First-principles data

DFT (LDA) run on Mo2SSe2Te (P3m1), at 8 GPa (remark: doubtful: the gap is so narrow that the bands may be crossed or inverted) finished: calculated minimum direct band gap = 1.074 eV
GW (G0W0@PBE) run on In3P2As (Imm2) finished: calculated minimum direct band gap = 0.735 eV
PBE0 run on Ge₃Si₃N₈ (Pm) finished: calculated minimum direct band gap = 5.646 eV
DFT (LDA) run on MoSe₂, 2D form finished: calculated minimum direct band gap = 1.581 eV